DFT results

## YCuSn<sub>2</sub>S<sub>4</sub> (P2/m, no. 10)
SevenNet-l3i5 (machine-learned potential) results
bulk modulus: 46 GPa

## D022 ZrAl<sub>3</sub> (I4/mmm, no. 139)
PBEsol results
bulk modulus: 108 GPa

## BaAuO<sub>2</sub> (Cmmm, no. 65)
SevenNet-0 (machine-learned potential) results
bulk modulus: 69 GPa

## Fe<sub>9</sub>CoPt<sub>2</sub> (C2/m, no. 12)
SevenNet-l3i5 (machine-learned potential) results
bulk modulus: 173 GPa

## Sr2AsCl (R-3m)
PBEsol results
bulk modulus: 31 GPa

## Ba<sub>4</sub>SrO<sub>5</sub> (I4/m, no. 87)
MACE-MPA-0 (machine-learned potential) results
bulk modulus: 66 GPa

## Cs<sub>2</sub>PdO<sub>2</sub> (Immm, no. 71)
r²SCAN results
bulk modulus: 57 GPa

## Ta<sub>4</sub>V (I4/m, no. 87)
PET-OMat-S (machine-learned potential) results
bulk modulus: 184 GPa